Computed values

[GGA-PBEsol] rhombohedral Cd2TiSnO6 (space group R3, #146), +1% biaxial strain in the (0001) plane: E_strained − E_unstrained = 2.124 meV atom⁻¹, mean biaxial stress (tension positive) = 3.035 GPa
[PET-OMat-S (machine-learned potential)] hexagonal Y2O3 (space group P-3m1, #164), -0.5% biaxial strain in the (0001) plane: E_strained − E_unstrained = 0.557 meV atom⁻¹, mean biaxial stress (tension positive) = -1.334 GPa
[PET-OMat-S (machine-learned potential)] triclinic Ca4HfN4 (space group P-1, #2), +2% biaxial strain in the (100) plane, other dimensions held: E_strained − E_unstrained = 8.499 meV atom⁻¹, mean biaxial stress (tension positive) = 3.851 GPa
[PBEsol+U] hexagonal MgCuO2 (space group P-6m2, #187), +2% biaxial strain in the (0001) plane (remark: doubtful): E_strained − E_unstrained = 6.465 meV atom⁻¹
[PET-MAD-S 1.6 (machine-learned potential)] Ga4AsP3 (space group P-43m), +2.4% uniaxial strain along [110]: E_strained − E_unstrained = 4.343 meV atom⁻¹, σ_uniaxial (tensile > 0) = 2.771 GPa
[PET-OMAD-S (machine-learned potential)] monoclinic In4S5Se (space group C2, #5), +1% uniaxial strain along [100]: E_strained − E_unstrained = 0.491 meV atom⁻¹, σ_uniaxial (tensile > 0) = 0.687 GPa
[MACE-MPA-0 (machine-learned potential)] tetragonal NaGa4 (space group I4/mmm, #139), -3.6% biaxial strain in the (001) plane: E_strained − E_unstrained = 8.884 meV atom⁻¹, mean biaxial stress (tension positive) = -2.023 GPa
[GGA-PBE] orthorhombic InGaN2 (space group Pmc21, #26), -1.5% uniaxial strain along [001]: E_strained − E_unstrained = 2.410 meV atom⁻¹